Calculated properties

1. (0001) surface of β-Si₃N₄ bearing 6.0 NH₂ and 6.0 NH per square nanometer, band of the bend of NH bonded to two Si (mixed with the antisymmetric Si-N stretch of NH bonded to two Si; the higher in wavenumber of 2 such; one mode per cell) at the reacting site before the step N-HfCl(NH2)2* + NH3 → N-Hf(NH2)3* + HCl (earlier: HfCl4 binds at N-H and loses Cl as HCl, then NH3 replaces the grafted group's Cl with NH2, releasing HCl (twice)), cell area 1.5 nm²: GGA-PBEsol (remark: not checked against measurements; rough, from few k-points) total in-plane IR intensity per cell (both components added) 230 km/mol
2. otherwise H-covered Si(110), band of the rock of GeH3 bonded to Ge (2 modes per cell) at the reacting site after the step GeH4(g) → GeH3* + H* (at two bonded surface atoms (bare Ge and bare Ge)), 1.3 nm² cell: r2SCAN+rVV10 (remark: not checked against measurements; the product may have lower forms) out-of-plane IR intensity per cell 1.4 km/mol
3. alpha-cristobalite SiO₂ (101) surface carrying 4.9 × 10¹⁴ single silanols/cm², band of the umbrella of CH3 bonded to Si (2 modes per cell) at the reacting site after the step O-H* + SiMe3(NEt2) → O-SiMe2(NEt2)* + CH4, cell area 1.6 nm²: GGA-PBEsol (remark: not checked against measurements; the product may have lower forms) out-of-plane IR intensity per cell 21 km/mol
4. clean Rh(111) surface, band of the symmetric C-H stretch of CH3 bonded to Si (3 modes per cell) at the reacting site after the step SiMe3(NMe2) → SiMe3* + NMe2*, cell area 1.0 nm²: rev-vdW-DF2 (remark: not checked against measurements; the product may have lower forms) out-of-plane IR intensity per cell 10 km/mol
5. OH-terminated α-Al₂O₃(0001) with 15.3 bridging OH nm⁻², band of the antisymmetric Si-C stretch of CH3 bonded to Si (mixed with the Al-O stretch of OH bonded to two Al; rock of CH3 bonded to Si; 2 modes per cell) at the reacting site before the step O-SiMe3* + ZnEt2 → O-ZnEt* + SiMe3Et (earlier: SiMe3(NMe2) binds at O-H and loses NMe2 as HNMe2), cell area 1.4 nm²: r2SCAN+rVV10 (remark: not checked against measurements) out-of-plane IR intensity per cell 11 km/mol
6. OH-terminated amorphous InGaZnO₄ (6.9 OH nm⁻²), band of the antisymmetric C-H stretch of CH3 bonded to C (4 modes per cell) at the reacting site after the step O-AlMe(OiPr)* + H2O → O-Al(OH)(OiPr)* + CH4 (earlier: AlMe2(OiPr) monomer binds at O-H and loses Me as CH4), cell area 1.2 nm²: GGA-PBEsol (remark: not checked against measurements; one small patch, and a learned potential made the glass; the product may have lower forms) out-of-plane IR intensity per cell 8.7 km/mol
7. clean Ir(111) surface, band of the skeletal bend at CH bonded to two C, Ir and Pt (the higher in wavenumber of 2 such; one mode per cell) at the reacting site after the step Pt(MeCp)Me3 → C9H15Pt* + H* (Pt(MeCp)Me3 dissociates at a C-H bond of the ring's methyl), cell area 1.0 nm²: GGA-PBEsol (remark: not checked against measurements; the product may have lower forms) out-of-plane IR intensity per cell 1.3 km/mol
8. clean Mo(110) surface, band of the antisymmetric deformation of CH3 bonded to Al and Mo (the lower in wavenumber of 2 such; one mode per cell) at the reacting site after the step AlMe3 → AlMe2* + Me*, cell area 1.1 nm²: rev-vdW-DF2 (remark: not checked against measurements; the product may have lower forms) out-of-plane IR intensity per cell 0.0 km/mol
9. amorphous HfO2 with 6.7 OH per nm², band of the bend of OH bonded to two Hf (the 5th highest in wavenumber of 7 such; 2 modes per cell) at the reacting site after the step O-HfCl3* + H2O → O-HfCl2(OH)* + HCl (earlier: HfCl4 binds at O-H and loses Cl as HCl), 1.2 nm² cell: r2SCAN+rVV10 (remark: not checked against measurements; one small patch, and a learned potential made the glass; the product may have lower forms) out-of-plane IR intensity per cell 56 km/mol
10. clean Ru(0001) surface, band of the in-plane vibration of H bonded to three Ru (the lower in wavenumber of 2 such; 3 modes per cell) at the reacting site after the step SiH3* → SiH2* + H* (earlier: SiH4 dissociates at its bond to H), cell area 1.0 nm²: r2SCAN+rVV10 (remark: not checked against measurements; other bonds also changed, which the equation doesn't show; the product may have lower forms) out-of-plane IR intensity per cell 0.0 km/mol
11. (10-10) face of AlN whose topmost Al atoms each carry one NH₂ and whose topmost N atoms each carry one H, band of the Al-N stretch of NH bonded to Al and Mo (mixed with the Mo-N stretch of NH bonded to Al and Mo; one mode per cell) at the reacting site after the step N-H* + MoO2Cl2 → N-MoO2Cl* + HCl, cell area 0.9 nm²: r2SCAN+rVV10 (remark: not checked against measurements; the product may have lower forms) out-of-plane IR intensity per cell 69 km/mol
12. bare rutile SnO2(110), band of the Sn-Cl stretch of Cl bonded to Sn (one mode per cell) at the reacting site after the step MoO2Cl2 → MoO2Cl* + Cl*, 1.3 nm² cell: r2SCAN+rVV10 (remark: not checked against measurements; the product may have lower forms; less sure, as it couples to atoms that were held) out-of-plane IR intensity per cell 19 km/mol